First-principles data

Crystal  Space group  Case  Theory  Result  experimental value
tetragonal Sr2Ag4SnGe3  P-4m2, #115  -  DFT-r2SCAN  free-carrier plasma frequency 5.03 eV; Fermi velocity v_F (rms) 7.41 ×10⁵ m/s; ρ_0 × λ 14.8 ×10⁻¹⁶ Ω m²; lowest plasma frequency ω_p 4.34 eV; maximum plasma frequency 5.35 eV; ρ × λ (best axis) 13.1 ×10⁻¹⁶ Ω m²  -
orthorhombic YPtSn2  Cmcm, #63  -  DFT-r2SCAN  average QTAIM charge of Y 1.73 e; average QTAIM charge of Pt -1.63 e; average QTAIM charge of Sn -0.05 e  -
trigonal BiRhS2  P3m1, #156  -  r2SCAN+rVV10  imaginary dielectric function ε_2 (interband only) at 0.5 eV 1.0; imaginary dielectric function ε_2 (interband only) at 0.75 eV 6.2; imaginary dielectric function ε_2 (interband only) at 1 eV 14; imaginary dielectric function ε_2 (interband only) at 1.25 eV 31; imaginary dielectric function ε_2 (interband only) at 1.5 eV 24; imaginary dielectric function ε_2 (interband only) at 2 eV 16  -
tetragonal TaMo6  I4/mmm, #139  -  DFT-r2SCAN  average QTAIM charge of Ta 0.61 e; average QTAIM charge of Mo -0.10 e  -
monoclinic Na2Pb3Br8  C2/m, #12  -  r2SCAN+rVV10  bulk modulus K 19 GPa  -
monoclinic HfTi2Ni2Pd2As4  Pm, #6  -  DFT-r2SCAN  Fermi-level density of states 0.14 per eV per atom  -
monoclinic MgAg2Ga8  C2/m, #12  -  DFT-r2SCAN  free-carrier plasma frequency 5.31 eV; Fermi velocity v_F (rms) 8.24 ×10⁵ m/s; ρ_0 × λ 15.5 ×10⁻¹⁶ Ω m²; lowest plasma frequency ω_p 4.52 eV; maximum plasma frequency 6.21 eV; ρ × λ (best axis) 11.9 ×10⁻¹⁶ Ω m²  -
orthorhombic Ag2WO2F4  Pbcn, #60  -  DFT-r2SCAN  ΔH_f -2.00 eV per atom  -
Sr5YTe6  C2/m  -  r2SCAN+rVV10  elastic constant C44 36.2 GPa; elastic constant C55 36.0 GPa; elastic constant C66 26.5 GPa; elastic constant C15 -13.4 GPa; elastic constant C25 13.9 GPa; elastic constant C35 0.1 GPa  -
orthorhombic Sc2Zn3Sn3  Pmmm, #47  tin-119 Mössbauer spectra  DFT-r2SCAN  average isomer shift relative to CaSnO3 or SnO2 2.07 mm/s  -
orthorhombic La3SbSe6  Cmc21, #36  -  r2SCAN+rVV10  energy above the convex hull 63 meV atom⁻¹; E_coh 4.95 eV per atom; D_calc 5.56 g/cm3; formation energy with SOC -1.778 eV per atom  -
orthorhombic Ti2FeB2  Cmmm, #65  -  DFT-r2SCAN  elastic constant C11 466 GPa; elastic constant C12 35.8 GPa; elastic constant C13 72.7 GPa; elastic constant C22 451 GPa; elastic constant C23 74.4 GPa; elastic constant C33 349 GPa  -
In2Te3  Cc  -  r2SCAN+rVV10  B/G 1.79; speed of longitudinal sound waves 2.74 km/s; shear-wave speed c_s 1.55 km/s; average sound velocity 1.72 km/s; θ_D 155 K; amorphous limit of the lattice thermal conductivity 0.30 W/mK  In2Te3 (F-43m): longitudinal speed of sound = 2.56 km/s; In2Te3 (α, F-43m): Debye temperature = 159 K (polycrystal, from elastic constants, sound velocities)
tetragonal V2CrRu  P4/mmm, #123  -  DFT-r2SCAN  imaginary dielectric function ε_2 (interband only) at 0.5 eV 63; imaginary dielectric function ε_2 (interband only) at 0.75 eV 32; imaginary dielectric function ε_2 (interband only) at 1 eV 26; imaginary dielectric function ε_2 (interband only) at 1.25 eV 30; imaginary dielectric function ε_2 (interband only) at 1.5 eV 30; imaginary dielectric function ε_2 (interband only) at 2 eV 39  -
orthorhombic ScNbNi2Sn2  Pmn21, #31  -  r2SCAN shifted to the HSE06 gap  calculated energy difference ΔE (absorption onset minus band gap) 0.56 eV; optical absorption edge at 10 μm⁻¹ (direct transitions only) 1.32 eV; direct-transition absorption coefficient α(589 nm) 52 per μm; limiting efficiency of a 0.5-micrometre-thick solar cell based on the direct absorption spectrum 10.8 %  -
orthorhombic Ca2ZrS4  Pbam, #55  -  r2SCAN shifted to the HSE06 gap  n(0) 2.46; high-frequency dielectric constant 6.04; real refractive index (589 nm) 2.67; birefringence Δn at long wavelengths 0.095; birefringence at 589 nm 0.168; optical absorption edge at 1 μm⁻¹ (direct transitions only) 2.57 eV  -
triclinic BaAg2NpBr8  P-1, #2  -  r2SCAN+U  4d orbital population per Ag atom (occupied states) 9.9; occupied Ag 4d band center relative to the valence band maximum -2.15 eV; 5p orbital population per Ba atom (occupied states) 6.0; occupied Ba 5p band center relative to the valence band maximum -12.36 eV; 6d orbital population per Np atom (occupied states) 2.2; 5f orbital population per Np atom (occupied states) 3.8  -
tetragonal CaZn2Ga2  I4/mmm, #139  -  DFT-r2SCAN  elastic constant C11 108 GPa; elastic constant C12 21.7 GPa; elastic constant C13 54.9 GPa; elastic constant C33 104 GPa; elastic constant C44 35.5 GPa; elastic constant C66 35.7 GPa  -
monoclinic Zn3In2O6  P21/m, #11  -  DFT-r2SCAN  V/N 12.5 Å³/atom  -
tetragonal Y2Mg  P4/mmm, #123  -  DFT-r2SCAN  average QTAIM charge of Y 0.58 e; average QTAIM charge of Mg -0.99 e  -
hexagonal Pd6Ga2As  P-62m, #189  -  DFT-r2SCAN  Pd 4d partial density of states at the Fermi level per eV per Pd atom 0.23; Ga 4s partial density of states at the Fermi level per eV per Ga atom 0.093; Ga 4p partial density of states at the Fermi level per eV per Ga atom 0.33; As 4s partial density of states at the Fermi level per eV per As atom 0.066; As 4p partial density of states at the Fermi level per eV per As atom 0.47  -
cubic Ag3PSe4  P-43n, #218  -  DFT-HSE06  calculated smallest direct gap 0.95 eV; calculated electronic band gap E_g with SOC included 0.90 eV  -
rhombohedral Ce2CoRu3  R-3m, #166  -  DFT-r2SCAN  imaginary dielectric function ε_2 (interband only) at 3 eV 20; imaginary dielectric function ε_2 (interband only) at 5 eV 9.6  -
La3Sc2Ga3O12 garnet  -  -  DFT-r2SCAN  minimum Ga–O interatomic distance 1.86 Å; minimum Sc–O interatomic distance 2.12 Å; minimum La–O interatomic distance 2.47 Å  -
orthorhombic Ti2NbPt  Ama2, #40  -  DFT-r2SCAN  main component V_zz of the EFG tensor at Nb 14.2 ×10²¹ V/m²; asymmetry parameter of the electric field gradient at Nb 0.10; absolute value of the nuclear quadrupole coupling constant of niobium 110 MHz; highest NQR transition frequency for Nb 18.2 MHz  -
trigonal Rb2LiCrCl6  P-3m1, #164  -  r2SCAN+U+rVV10  main component V_zz of the EFG tensor at Cl 11.0 ×10²¹ V/m²; asymmetry parameter of the electric field gradient at Cl 0.20; absolute value of the nuclear quadrupole coupling constant of chlorine 21.7 MHz; highest NQR transition frequency for Cl 10.9 MHz  -
tetragonal LiMnP  P4/nmm, #129  -  DFT-r2SCAN  magnetic moment 0.00 μB/atom  -
monoclinic Mn2NbSe6  C2/m, #12  -  r2SCAN+rVV10  bulk modulus K 35 GPa  -
monoclinic K4P4O8N4H4·4H2O  P21/c, #14  -  r2SCAN + SOC  SOC-induced valence-band spin splitting 0.00 meV; valence-band spin-splitting constant 0.00 eV Å; magnitude of the conduction-band spin splitting 0.00 meV; conduction band spin splitting parameter α_c 0.00 eV Å  -
monoclinic La4PdS7  C2/m, #12  -  DFT-r2SCAN  elastic constant C44 38.9 GPa; elastic constant C55 22.9 GPa; elastic constant C66 20.7 GPa; elastic constant C15 21.8 GPa; elastic constant C25 -5.9 GPa; elastic constant C35 -7.2 GPa  -
tetragonal Sr2ScO3Br  P4/nmm, #129  -  r2SCAN + SOC  SOC-induced valence-band spin splitting 0.00 meV; valence-band spin-splitting constant 0.00 eV Å; magnitude of the conduction-band spin splitting 0.00 meV; conduction band spin splitting parameter α_c 0.00 eV Å  -
orthorhombic GaPu3S6  Cmc21, #36  -  DFT-r2SCAN  Pu-projected spin moment magnitude from a calculation with spin-orbit coupling 4.54 μ_B; spin contribution to the total magnetic moment with SOC 14.54 μB per formula unit  -